Relaxed structures from a DFT study of the gas-phase abstraction Mo((CH3)3CN)2(N(CH3)2)2 + H → Mo((CH3)3CN)2(CH3NCH2)(N(CH3)2) + H2

They can include metastable forms and fragments. Learned potentials proposed many of the starting structures.

The reactants' complex (12 C, 31 H, 1 Mo and 4 N atoms, doublet), relaxed in ωB97X-D3(BJ):
48
pbc="F F F"
Mo -0.264 -0.698 -0.027
C -2.65 1.966 -1.999
H -2.879 2.957 -2.425
H -3.388 1.747 -1.211
H -2.757 1.211 -2.792
C -1.227 1.936 -1.421
C -0.197 2.212 -2.525
H 0.823 2.168 -2.115
H -0.279 1.455 -3.321
H -0.356 3.208 -2.97
C -1.093 2.965 -0.29
H -0.075 2.946 0.125
H -1.303 3.982 -0.659
H -1.8 2.733 0.522
N -0.986 0.613 -0.894
C 2.792 1.442 0.465
H 3.195 0.832 -0.359
H 2.041 2.128 0.047
H 3.612 2.039 0.896
C 2.155 0.539 1.53
C 3.208 -0.418 2.11
H 4.021 0.143 2.598
H 2.748 -1.087 2.854
H 3.643 -1.038 1.311
C 1.53 1.383 2.65
H 1.053 0.731 3.398
H 2.296 1.994 3.154
H 0.759 2.052 2.238
N 1.115 -0.256 0.92
C -0.261 -2.152 -2.665
H -1.112 -1.467 -2.779
H 0.473 -1.929 -3.465
H -0.628 -3.185 -2.828
N 0.336 -2.007 -1.352
C 1.484 -2.873 -1.163
H 1.202 -3.94 -1.256
H 2.268 -2.668 -1.92
H 1.922 -2.722 -0.167
C -3.042 -1.279 0.979
H -3.242 -0.81 0.007
H -3.532 -2.272 0.988
H -3.522 -0.663 1.766
N -1.615 -1.397 1.205
C -1.3 -1.993 2.488
H -0.213 -2.046 2.633
H -1.707 -3.02 2.564
H -1.732 -1.401 3.321
H -1.512 -4.058 -0.169
